DFT results

DFT (r2SCAN) gives interstitial N at the coincidence interface of tetragonal MoSi2(110) with N-terminated wurtzite AlN(000-1) (one solute atom per 0.71 nm², matched at 4:9 surface cells, rotated by 0.1°, AlN strained by -2.8% and -3.1%) (remark: not checked against measurements; an idealized interface, with no sites tried inside the AlN; on the faces it's nearly two separate defects; may depend strongly on the coverage; the conductor would break within itself first; the fracture surfaces are metastable) an E$_{seg}$,FS (interstitial site in bulk MoSi$_2$, solute on the MoSi$_2$ fracture surface, negative if favourable) of -4.94 eV.